Simulation summary

rough fcc Ir(111) surface with 0.75 monolayer of self-adatoms randomly distributed over lattice sites, mean of 2 samples, 102 Å² surface cell; PBEsol+SOC + Boltzmann transport (remark: the same calculation in r2SCAN missed its lab check); diffuse scattering fraction 1 - p (0 for specular scattering) 0.826; thickness-normalized surface resistivity contribution, Δρ·t per surface, thick film 5.15 μΩ cm nm
Al-terminated θ-CuAl2(110) under a graphene monolayer, cut with its top layer 1.35 Å above the next (Al) layer, termination variant 1, 163 Å² surface cell; PBEsol + Boltzmann transport (remark: the same calculation in r2SCAN missed its lab check on pure metals); diffuse scattering fraction 1 - p (0 for specular scattering) 0.373; surface-scattering contribution to the resistivity–thickness product per surface, thick-film limit, averaged over current directions 4.66 μΩ cm nm; one surface's contribution to (ρ − ρ_0)d in a thick film with current along [001] 3.83 μΩ cm nm; one surface's contribution to (ρ − ρ_0)d in a thick film with current along [1-10] 5.50 μΩ cm nm
Cl deposited randomly on bcc W(110) to an areal density of 4.4 atoms nm⁻² and annealed, mean of 2 samples, 114 Å² surface cell; r2SCAN + Boltzmann transport (remark: this method missed its lab check); diffuse scattering fraction 1 - p (0 for specular scattering) 0.445; surface-scattering contribution to the resistivity–thickness product per surface, thick-film limit, averaged over current directions 6.47 μΩ cm nm; one surface's contribution to (ρ − ρ_0)d in a thick film with current along [001] 7.41 μΩ cm nm; one surface's contribution to (ρ − ρ_0)d in a thick film with current along [1-10] 5.53 μΩ cm nm
thin SiC layer, melted and quenched, on top of an hcp-Ru(0001) surface, layer of 43 atoms per nm², mean of 2 samples, 101 Å² surface cell; LAK + Boltzmann transport (remark: the same calculation in r2SCAN missed its lab check; a learned potential made the layer); diffuse scattering fraction 1 - p (0 for specular scattering) 0.611; thickness-normalized surface resistivity contribution, Δρ·t per surface, thick film 4.38 μΩ cm nm
Si-terminated fluorite-structure NiSi2(111) with 4.0 × 10¹⁴ O atoms/cm², randomly deposited and then annealed, mean of 2 samples, cut with its top layer 0.78 Å above the next (Ni) layer, 151 Å² surface cell; LAK + Boltzmann transport (remark: the same calculation in r2SCAN missed its lab check on pure metals); diffuse scattering fraction 1 - p (0 for specular scattering) 0.737; thickness-normalized surface resistivity contribution, Δρ·t per surface, thick film 23.09 μΩ cm nm
Al-terminated IrAl(111) surface, CsCl structure type, atomically flat and clean, primitive surface cell; LAK + Boltzmann transport (remark: the same calculation in r2SCAN missed its lab check on pure metals); diffuse scattering fraction 1 - p (0 for specular scattering) 0.695; thickness-normalized surface resistivity contribution, Δρ·t per surface, thick film 33.95 μΩ cm nm; fraction of drift momentum lost in electron scattering, 1 - p, before relaxation (0 if specular) 0.697; Δρ·d per surface, thick-film limit, p = 0 48.85 μΩ cm nm
single Al atom adsorbed on the bcc Mo(110) surface in each periodic cell, 112 Å² surface cell; PBEsol + Boltzmann transport (remark: the same calculation in r2SCAN missed its lab check); diffuse scattering fraction 1 - p (0 for specular scattering) 0.369; surface-scattering contribution to the resistivity–thickness product per surface, thick-film limit, averaged over current directions 3.78 μΩ cm nm; one surface's contribution to (ρ − ρ_0)d in a thick film with current along [001] 4.40 μΩ cm nm; one surface's contribution to (ρ − ρ_0)d in a thick film with current along [1-10] 3.15 μΩ cm nm; non-specular (diffuse) scattering cross section per defect 29.2 Å²; resistivity-thickness product increment from surface defects, per unit areal density (1 nm⁻²), referenced to the clean surface 3.00 μΩ cm nm
PtSi(010) (MnP structure) roughened with 0.5 ML of native adatoms randomly placed on lattice sites, mean of 2 samples, 134 Å² surface cell; r2SCAN + Boltzmann transport (remark: this method missed its lab check on pure metals); diffuse scattering fraction 1 - p (0 for specular scattering) 0.860; surface-scattering contribution to the resistivity–thickness product per surface, thick-film limit, averaged over current directions 25.04 μΩ cm nm; one surface's contribution to (ρ − ρ_0)d in a thick film with current along [100] 24.12 μΩ cm nm; one surface's contribution to (ρ − ρ_0)d in a thick film with current along [001] 25.97 μΩ cm nm